Simulation summary

Q: What does DFT (LDA) give for a sheet of GeSb2Se4 (remark: doubtful)?
A: The electron affinity (EA) is 4.80 eV.

Task: estimate the DFT-PBE result for a two-dimensional structure of Sn₂SSe.
Answer: electron affinity (EA) 3.29 eV